First-principles data

crystal & system & method & contribution of iron 3d atomic orbitals to the molecular orbital holding the excess electron in the rearranged anion [%] & contribution of carbon 2p atomic orbitals to the molecular orbital holding the excess electron in the rearranged anion [%] & contribution of oxygen 2p atomic orbitals to the molecular orbital holding the excess electron in the rearranged anion [%] & contribution of carbon 2s atomic orbitals to the molecular orbital holding the excess electron in the rearranged anion [%] & share of the molecular orbital holding the rearranged anion's excess electron that falls outside the free atoms' occupied shells [%] & rms radius of the added electron's orbital after rearrangement of the anion [Å] \\
\hline
gaseous FeH2(CO)4 & name: tetracarbonyldihydridoiron & ωB97M-V//ωB97X-D3(BJ) & 54 & 19 & 8 & 8 & 5 & 1.6 \\